Computed values

[HISS] GaIrCa₂N (No. 123): DOS within ~0.4 eV of E_F = 0.364 states/eV per atom, frequency of the highest optical mode at Γ in the computed cell = 821.8 1/cm
[optB86b-vdW] InAu₅Ag (No. 8): DOS within ~0.4 eV of E_F = 0.288 states/eV per atom
[PBEsol] AlCo₂Cr (No. 139): DOS within ~0.4 eV of E_F = 0.934 states/eV per atom, DOS spin polarization near E_F = 88.35 %, largest local magnetic moment (spin contribution) = 1.458 Bohr magnetons
[SCAN+rVV10] ZrSc₄Cd (No. 123): DOS within ~0.4 eV of E_F = 1.322 states/eV per atom